Calculated properties

According to r2SCAN, the GaAl₄AsSb₄ (100) surface (Imm2, orthorhombic) (6.4 Å thick film) has a surface formation energy of 0.68 J m⁻².

According to HSE06, the alpha-gadolinium sesquisulfide (001) surface (22.6 Å thick film) has an electron affinity (EA) of 3.38 eV.

At the LDA level, a neutral Cd vacancy (site 2 of 3) in Mg2Cd3Zn3S8 (Pm) (32-atom cell, from the pure elements) (remark: doubtful: it includes the strain energy of another functional's geometry) shows a defect formation energy of 4.16 eV.

At the LDA level, the (101) surface of Ti4CoGe3 (I4/mcm) (11.0 Å film) (remark: doubtful: it includes the strain energy of another functional's geometry) shows a surface formation energy of 2.08 J m⁻².

According to r2SCAN, the Ti₂ZnO (001) surface (Cmcm, orthorhombic) (10.3 Å thick film) has a N(E) within ~0.2 eV of EF of 0.637 states/eV per atom.

According to HSE06, Bi2O2Se (C2/c) has a cell parameter a of 10.32 angstrom, a b of 6.764 angstrom, a cell length c of 6.999 angstrom, a density ρ of 8.604 g cm⁻³, a mean nearest-neighbour (NN) spacing of 2.301 angstrom and a lattice parameter β (conventional cell) of 123.3 °.

According to PBEsol, Ni_Fe (4-fold site) in Fe₃B₂ (P4/mbm, tetragonal) (1-in-24 replacement) has a N(E) within ~0.4 eV of EF of 0.786 states/eV per atom, a spin polarisation of the electronic states near the Fermi level of -19.54 %, a total magnetic moment per cell of 39.08 μ_B and a maximum local spin moment of 1.923 μ_B.

According to MACE-MPA-0 (machine-learned potential), Si_Ga (site 2 of 3) in InGa₃Sb₄ (Pm, monoclinic) (1-in-12 replacement) has an energy of substitution of 0.98 eV.